formula, space group, system, method, remark, E_f [eV]
YNi5B2, Immm, "neutral Y vacancy, 32-atom cell, from the pure elements", DFT-HSE06, doubtful: it includes the strain energy of another functional's geometry, 4.79
SnTiNb₂S₈, -, "neutral v_Nb (site 1 of 2) in a sheet, pure-element reservoirs, 36-atom supercell", DFT-HSE06, doubtful: it includes the strain energy of another functional's geometry, 3.78
Ti3InN2, P63/mmc, "neutral N vacancy, 48-atom cell, from the pure elements", DFT-r2SCAN, -, 3.80
AuSnSb, P3m1, "neutral Sbᵢ, pure-element reservoirs, 27-atom supercell", r²SCAN+D3(BJ), doubtful: it includes the strain energy of another functional's geometry, 0.45
Hf₃RhCo₂Al₃, P31m, "neutral v_Al, pure-element reservoirs, 27-atom supercell", DFT-PBEsol, -, 2.52
MgGeP2, P-4m2, "neutral Mg vacancy, 32-atom cell, from the pure elements", DFT-HSE06, doubtful: it includes the strain energy of another functional's geometry, 3.79
Mo₂IrRh, Pmm2, "neutral Mo_Rh, pure-element reservoirs, 32-atom supercell", PET-OMat-S (machine-learned potential), -, 1.29
In₃GaN₄, R3̄m, "neutral Ga_In (site 2 of 2), pure-element reservoirs, 32-atom supercell", MACE-MPA-0 (machine-learned potential), -, -0.33
K₂CoSnO₄, I4̄, "neutral v_K (site 2 of 2), pure-element reservoirs, 32-atom supercell", DFT-PBEsol, -, 1.98
ZrAuGaSn, Pmmm, "neutral v_Au, pure-element reservoirs, 32-atom supercell", DFT-r2SCAN, -, 0.89
Zr2AuC, P63/mmc, "neutral C vacancy, 32-atom cell, from the pure elements", MACE-MPA-0 (machine-learned potential), -, 2.40
Ca₄SmB₃O₁₀, Cm, "neutral v_O (site 6 of 6), pure-element reservoirs, 36-atom supercell", DFT-PBEsol, -, 6.06